First-principles data

Crystal & Symmetry & System & Method & Remark & Energy of the highest saddle above the substitutional guest [eV] \\
\hline
W & No. 223 & interstitial Pd (Pd$_{\mathrm{i}}$) diffusion & PBEsol on r2SCAN geometries & the same calculation in r2SCAN missed its lab check & 7.29 \\